First-principles data

Task: estimate the r2SCAN result for Ti6SnSb (Pm-3).
Answer: interband contribution to ε2 at 0.5 eV 44, interband contribution to ε2 at 0.75 eV 49, interband contribution to ε2 at 1 eV 36, interband contribution to ε2 at 1.25 eV 29, interband contribution to ε2 at 1.5 eV 28 and interband contribution to ε2 at 2 eV 22

Q: What does r2SCAN+rVV10 give for orthorhombic Ca1 Sb1 Sn1 (No. 63)?
A: The interband contribution to ε2 at 0.5 eV is 65, the interband contribution to ε2 at 0.75 eV is 49, the interband contribution to ε2 at 1 eV is 33, the interband contribution to ε2 at 1.25 eV is 24, the interband contribution to ε2 at 1.5 eV is 22 and the interband contribution to ε2 at 2 eV is 20.

Task: estimate the r2SCAN+rVV10 result for orthorhombic Bi1 La1 Sb1 (No. 63).
Answer: interband contribution to ε2 at 3 eV 16 and interband contribution to ε2 at 5 eV 8.0

Task: estimate the r2SCAN result for MgSiB (R3m).
Answer: interband contribution to ε2 at 3 eV 12 and interband contribution to ε2 at 5 eV 15